{"formula": "O-deficient site (V_O) with added H close to the a-ZrO2/a-Al2O3 interface", "case": "0.1 Å into the amorphous Al2O3 from interface 1", "xc": "HSE06", "remark": "one site in one model; includes a wider rearrangement of the stack; a lower structure may be missing; the passivant doesn't stay bonded at the defect; its depth differs with its charge; not checked against measurements", "H dissociation energy to interstitial H 4.7 Å into a-Al2O3, E_F at the VBM of a-ZrO2 [eV]": 0.34}